Within PBEsol+DMFT, W3Rh (space group Pm-3m, no. 221) is found to have a maximum PM-phase persistent d-shell moment of 0.049 Bohr magnetons, a maximum equal-time d-shell moment of 1.272 Bohr magnetons and a quasiparticle mass enhancement factor m*/mb of 1.026. Within PBEsol+DMFT, Ti4ZrN4 (space group I4/m, no. 87) is found to have a maximum PM-phase persistent d-shell moment of 0.087 Bohr magnetons, a maximum equal-time d-shell moment of 1.461 Bohr magnetons and a quasiparticle mass enhancement factor m*/mb of 1.136. Ba2RuAlO6 (space group Fm-3m) was studied in PBEsol+DMFT (remark: not the ground state), where its maximum PM-phase persistent d-shell moment equals 2.297 Bohr magnetons and its maximum equal-time d-shell moment equals 2.624 Bohr magnetons. Ta2W2Ti (space group C2/m) was studied in PBEsol+DMFT, where its maximum PM-phase persistent d-shell moment equals 0.188 Bohr magnetons, its maximum equal-time d-shell moment equals 1.607 Bohr magnetons and its quasiparticle mass enhancement factor m*/mb equals 1.063.